{"formula": "MgPdCuAu", "sg": "Pmmm", "xc": "r²SCAN", "ε_2^inter(3 eV)": 9.5, "ε_2^inter(5 eV)": 4.9}
{"formula": "BrClCo2Te2", "sg": "Pmm2", "xc": "r2SCAN+rVV10", "Br 4p orbital occupancy per atom": 5.4, "barycentre of the filled part of the Br 4p band referenced to the Fermi energy [eV]": -3.01, "Cl 3p orbital occupancy per atom": 5.5, "barycentre of the filled part of the Cl 3p band referenced to the Fermi energy [eV]": -3.46}
{"formula": "Fe2Ni3", "sg": "C2/m", "xc": "r²SCAN", "elastic constant C11 [GPa]": 316, "elastic constant C12 [GPa]": 167, "elastic constant C13 [GPa]": 127, "elastic constant C22 [GPa]": 240, "elastic constant C23 [GPa]": 190, "elastic constant C33 [GPa]": 274}
{"formula": "Be2O7Si2Sr", "sg": "Pmn2_1", "xc": "r²SCAN", "Be–O nearest-neighbor distance [Å]": 1.60, "Si–O nearest-neighbor distance [Å]": 1.61, "Sr–O nearest-neighbor distance [Å]": 2.62}
{"formula": "N4NpPaZr2", "sg": "P2/m", "xc": "r²SCAN", "formation energy per atom [eV per atom]": -1.8}
{"formula": "hexagonal yttrium manganate", "sg": "P6_3cm", "xc": "r2SCAN+U", "incompressibility [GPa]": 165}
{"formula": "NiRhSnY", "sg": "F-43m", "xc": "r²SCAN", "ε_2^inter(0.5 eV)": 74, "ε_2^inter(0.75 eV)": 32, "ε_2^inter(1 eV)": 21, "ε_2^inter(1.25 eV)": 23, "ε_2^inter(1.5 eV)": 19, "ε_2^inter(2 eV)": 16}
{"formula": "MgNi3Sc2", "sg": "P4/mmm", "xc": "r²SCAN", "average volume of scandium atoms by Bader partitioning [Å^3]": 10.6, "average volume of magnesium atoms by Bader partitioning [Å^3]": 5.7, "average volume of nickel atoms by Bader partitioning [Å^3]": 21.1}
{"formula": "CuGe2Hf2", "sg": "C2/m", "xc": "r²SCAN", "Hf 5d PDOS at E_F (states/eV/Hf atom)": 0.65, "Cu 3d PDOS at E_F (states/eV/Cu atom)": 0.12, "Ge 4s PDOS at E_F (states/eV/Ge atom)": 0.012, "Ge 4p PDOS at E_F (states/eV/Ge atom)": 0.15}
{"formula": "BrI3Ti2", "sg": "Pmn2_1", "xc": "r2SCAN+U+rVV10", "Ti–Br nearest-neighbor distance [Å]": 2.75, "Ti–I nearest-neighbor distance [Å]": 2.91}
{"formula": "AsCo2GeSr", "sg": "I4mm", "xc": "r²SCAN", "shear elastic modulus [GPa]": 49.8, "Young modulus [GPa]": 120, "Poisson's ratio": 0.21, "density [g cm⁻³]": 6.58, "modulus of hydrostatic compression [GPa]": 64.5, "universal elastic anisotropy index": 1.3}
{"formula": "Au3BaH6K", "sg": "R3", "xc": "r2SCAN shifted to the HSE06 gap", "refractive index for 589 nm light polarised normal to the c axis": 2.17, "index of refraction for c-polarized light (589 nm)": 2.00}
{"formula": "GaIr2Mg", "sg": "P4/mmm", "xc": "r²SCAN", "Ir–Ga nearest-neighbor distance [Å]": 2.63, "Mg–Ir nearest-neighbor distance [Å]": 2.63}
{"formula": "Pb5S4Se", "sg": "I4/mmm", "xc": "r2SCAN+rVV10", "average volume per atom [Å^3/atom]": 27}
{"formula": "Ni2Pt3Y", "sg": "P6/mmm", "xc": "r²SCAN", "net magnetic moment μ [μB per atom]": 0.0}
{"formula": "Nb2TeS3", "sg": "Pm", "xc": "r2SCAN+rVV10", "average volume of niobium atoms by Bader partitioning [Å^3]": 13.4, "average volume of tellurium atoms by Bader partitioning [Å^3]": 31.0, "average volume of sulfur atoms by Bader partitioning [Å^3]": 24.4}
{"formula": "La2Mg3Pd2", "sg": "C2/m", "xc": "r²SCAN", "intensity reflection coefficient at 450 nm [%]": 52, "intensity reflection coefficient at 550 nm [%]": 62, "intensity reflection coefficient at 633 nm [%]": 64, "intensity reflection coefficient at 650 nm [%]": 64}
{"formula": "AgAs2AuNa4", "sg": "C2/m", "xc": "r2SCAN + spin-orbit coupling", "spin-splitting energy ΔE (VB) [meV]": 0.00, "linear-in-k valence-band spin-splitting parameter [eV Å]": 0.00, "CB spin splitting [meV]": 0.00, "conduction-band spin-splitting coefficient α [eV Å]": 0.00}
{"formula": "C16H24N6O22", "sg": "P-1", "xc": "r2SCAN+rVV10", "mean Bader effective charge Q_B of C [e]": 1.19, "mean Bader effective charge Q_B of H [e]": 0.62, "mean Bader effective charge Q_B of O [e]": -1.24, "mean Bader effective charge Q_B of N [e]": -1.11}
{"formula": "Fe3Pd", "sg": "Fm-3m", "xc": "r²SCAN", "net magnetic moment μ [μB per atom]": 2.3}
{"formula": "C20H10N4O2", "sg": "P-1", "xc": "r2SCAN+rVV10", "mean Bader effective charge Q_B of C [e]": 0.28, "mean Bader effective charge Q_B of H [e]": 0.20, "mean Bader effective charge Q_B of O [e]": -1.24, "mean Bader effective charge Q_B of N [e]": -1.29}
{"formula": "Al3CuLa2", "sg": "P6_3/mmc", "xc": "r²SCAN", "Al 3p orbital occupancy per atom": 2.1, "barycentre of the filled part of the Al 3p band referenced to the Fermi energy [eV]": -2.50}
{"formula": "pyrochlore F6Hg2Mn2S", "xc": "r2SCAN+U", "incompressibility [GPa]": 90}
{"formula": "KP2Rh2", "sg": "I4/mmm", "xc": "r²SCAN", "plasma frequency [eV]": 3.52, "rms Fermi velocity ⟨v_F²⟩^(1/2) [×10⁵ m/s]": 5.97, "resistivity–mean free path product (ρλ) [×10⁻¹⁶ Ω m²]": 24.2, "lowest free-carrier plasma energy [eV]": 0.98, "maximum plasma frequency [eV]": 4.26, "electrical resistivity times electron mean free path (ρ·λ) for transport along the best axis [×10⁻¹⁶ Ω m²]": 16.5}